Simulation summary

- α-cristobalite SiO2(101) surface with 4.9 single silanol groups/nm², reaction In-O-H* + ZnEt2 → In-O-ZnEt* + C2H6 (next cycle's ligand exchange; following O-H* + InMe3 → O-InMe2* + CH4 and then O-InMe2* + H2O → O-InMe(OH)* + CH4 and then O-InMe(OH)* + H2O → O-In(OH)2* + CH4; the grafted In is bonded to one O and one OH of the surface), in-plane supercell area of 1.63 nm²: transition-state theory on r²SCAN+rVV10 (remark: this method missed its lab check on barriers; the starting surface has a lower form) base-10 logarithm of the forward reaction rate constant (s⁻¹) from the adsorbed complex at 300 °C 6.5, base-10 logarithm of the forward reaction rate constant (s⁻¹) from the adsorbed complex at 400 °C 7.3
- otherwise clean Si0.25Ge0.75(001)-2×1, band of the Si-H stretch of SiH bonded to three Ge (one mode per cell) at the reacting site before the step H* + H* → H2(g) (at neighbouring atoms of two dimers in one row (Si-H and Si-H)), in-plane cell area of 2.5 nm²: PBEsol (remark: not checked against measurements) IR intensity per cell from the dynamic dipole normal to the surface 14 km/mol